trigonal Co2NiSi4Ti2 in P3m1, +0.75% (11-20) biaxial strain / GGA-PBEsol / strain normal to the (11-20) plane: -0.736 %
hexagonal CMo2N2Nb in P-6m2, -0.5% (11-20) biaxial strain / GGA-PBEsol / strain normal to the (11-20) plane: 0.284 %
LaCrGe3 in P63/mmc, +3% biaxial strain in the (11-20) plane / GGA-PBE / strain normal to the (11-20) plane: -1.452 %
rhombohedral RbS2Y in R-3m, -1% (11-20) biaxial strain / GGA-PBE / strain normal to the (11-20) plane: 0.568 %
corundum-type Mg4O9Ta2 in P-3c1, -1.2% (11-20) biaxial strain / r2SCAN meta-GGA / strain normal to the (11-20) plane: 0.850 %
hexagonal Co6Ge4HfSi2 in P-6m2, +2% (11-20) biaxial strain / r2SCAN meta-GGA / strain normal to the (11-20) plane: -1.219 %
trigonal HfPtSe6V in P3m1, -2% (11-20) biaxial strain / PBE+D3(BJ) / strain normal to the (11-20) plane: 1.216 %
wurtzite CdTe, +1% (11-20) biaxial strain / GGA-PBEsol / strain normal to the (11-20) plane: -0.980 %
trigonal SSeTeZn3 in P3m1, +3% (11-20) biaxial strain / GGA-PBE / strain normal to the (11-20) plane: -2.065 %
trigonal Co3Ge4Ni4 in P3m1, +1% (11-20) biaxial strain / GGA-PBEsol / strain normal to the (11-20) plane: -0.961 %
trigonal Al3NiPt in P3m1, -1% (11-20) biaxial strain / GGA-PBEsol / strain normal to the (11-20) plane: 0.761 %
rhombohedral Al4C5HfZr in R3m, -3% (11-20) biaxial strain / GGA-PBE / strain normal to the (11-20) plane: 1.689 %
NiAs-type BiNi in P63/mmc, -0.8% (11-20) biaxial strain / GGA-PBEsol / strain normal to the (11-20) plane: 0.879 %
InSn in P63/mmc, +1% biaxial strain in the (11-20) plane / GGA-PBEsol / strain normal to the (11-20) plane: -1.552 %
ScCdInO4 in R3m, -1% biaxial strain in the (11-20) plane / GGA-PBEsol / strain normal to the (11-20) plane: 1.278 %
rhombohedral Ge4SSnTe4 in R3m, +1.5% (11-20) biaxial strain / rev-vdW-DF2 / strain normal to the (11-20) plane: -0.716 %